Computed values

HSE06 predicts that HfTi$_4$S$_{10}$ [No. 12] (+0.8% biaxial strain in the (001) plane) has a computed band gap of 0.8 eV.

PBEsol gives TlGeSbCl6 [P312] an energy of formation of -0.9 eV/atom.

r2SCAN+D4+SOC gives BaAl$_2$Se$_2$Te$_2$ [No. 66] a computed band gap of 2.4 eV.

PBEsol predicts that α-SnS (-3.6% biaxial strain in the (010) plane) (remark: doubtful: it relaxed to a cell whose proportions differ from the given one's by over 8%) has an energy relative to the unstrained cell of 14.79 meV/atom and a mean in-plane stress, positive in tension of -2.888 GPa.